DFT results

Task: estimate the TPSSh result for InAl2P2Bi (Cm).
Answer: computed bandgap 1.13 eV